DFT results

r²SCAN gives the (10-10) surface of CaSb [P63/mmc] (12.3 Å film) (remark: doubtful) a work function of 3.12 eV.
v2-sregTM gives a (010)-oriented surface of ZrPtGe [Pnma, orthorhombic] (film 7.9 angstroms in thickness) a work function of 4.42 eV.
HISS+SOC predicts that a (110)-oriented surface of GaSnBi [I4mm, tetragonal] (film 12.2 angstroms in thickness) has a work function of 4.11 eV.
r²SCAN gives a (100)-oriented surface of LaRhPF [P4/nmm, tetragonal] (film 5.8 angstroms in thickness) a work function of 3.50 eV.
LDA predicts that a (001)-oriented surface of TiTaGe [I4/mmm, tetragonal] (film 7.1 angstroms in thickness) has a work function of 3.97 eV.
r²SCAN gives the (10-11) surface of Au2AgZn4 [R-3m] (7.4 Å film) a work function of 4.31 eV.
r²SCAN predicts that a (100)-oriented surface of ReCr2O6 [P42/mnm, tetragonal] (film 4.5 angstroms in thickness) has a work function of 5.40 eV.
r²SCAN gives a thin (111)-oriented layer of Mg3Ga (~12 Å thick, outermost Ga replaced by Y) a work function of 2.72 eV.
GGA-PBEsol predicts that a (110)-oriented surface of Ti3Cu2Ga [P4/mmm, tetragonal] (film 7.9 angstroms in thickness) has a work function of 4.02 eV.
HSE06 predicts that a (11-20)-oriented surface of Hf2NbMoC4 [R3m, rhombohedral] (film 8.0 angstroms in thickness) has a work function of 3.65 eV.
HSE06 gives the (11-20) surface of BaPtZnIn [R3m] (9.0 Å film) a work function of 3.11 eV.
HSE06 gives the (100) surface of GaSb [I-4m2] (13.6 Å film) a work function of 4.32 eV. In the lab, GaSb (F-43m) shows a work function of 4 eV (single crystal, (100) face, p-type).
r²SCAN predicts that a (001) film of CoRh2Te4 (about 12 Å thick (on the ordered crystal's own axes), with Se for the outermost Te) has a work function of 5.01 eV.
r²SCAN gives a (11-20)-oriented surface of CrSi2-type TaGe2 (film 9.1 angstroms in thickness) a work function of 4.18 eV.
GGA-PBEsol predicts that a (110)-oriented surface of Ta3Ru [Fm-3m, cubic] (film 6.8 angstroms in thickness) has a work function of 4.66 eV.
r²SCAN gives a (10-10)-oriented surface of Sc4RhPd2Au [R-3m, rhombohedral] (film 6.7 angstroms in thickness) a work function of 3.38 eV.